Simulation summary

| Crystal | Symmetry | Case | Method | Remark | Result |
|---|---|---|---|---|---|
| MgS2 | Pa-3 | - | DFT-PBEsol | doubtful | hole mass (harmonic mean over directions) 0.946 m_e |
| Ag3CrF7 | Cm | on the lattice of Ag3TiF7 | DFT-HSE06 | - | largest spin moment on one atom 1.796 μB |